Calculated properties

1. HfAgZn2 (Cmcm): DFT (r2SCAN) energy width ΔE of the hyperbolic window 0.00 eV, mean imaginary part of the interband dielectric function from 800 to 2500 nm 37
2. B2Co13Nd3 (P6/mmm): DFT (r2SCAN) energy width ΔE of the hyperbolic window 0.00 eV, mean imaginary part of the interband dielectric function from 800 to 2500 nm 53
3. ScZr2Rh9 (P4/mmm): DFT (r2SCAN) energy width ΔE of the hyperbolic window 0.00 eV, mean imaginary part of the interband dielectric function from 800 to 2500 nm 49
4. Er5S7 (C2/m): DFT (r2SCAN) energy width ΔE of the hyperbolic window 0.59 eV, mean imaginary part of the interband dielectric function from 800 to 2500 nm 3.3
5. Sc3Ni8Ga (R3m): DFT (r2SCAN) energy width ΔE of the hyperbolic window 0.00 eV, mean imaginary part of the interband dielectric function from 800 to 2500 nm 47
6. Al8Cu4Sr (I4/mmm): DFT (r2SCAN) energy width ΔE of the hyperbolic window 0.00 eV, mean imaginary part of the interband dielectric function from 800 to 2500 nm 50
7. AgCa2Sn2 (P4/mbm): DFT (r2SCAN) energy width ΔE of the hyperbolic window 0.13 eV, mean imaginary part of the interband dielectric function from 800 to 2500 nm 24
8. HfPd4Sc5 (P4/mmm): DFT (r2SCAN) energy width ΔE of the hyperbolic window 0.00 eV, mean imaginary part of the interband dielectric function from 800 to 2500 nm 34